With r2SCAN, we obtain for F at the Σ5 (210)[001] symmetric tilt grain boundary in bcc Mo (one solute atom per 0.89 nm²) (remark: this method missed its lab check) a segregation energy from a substitutional site in bulk Mo (negative if bound) (most stable site) of -2.69 eV.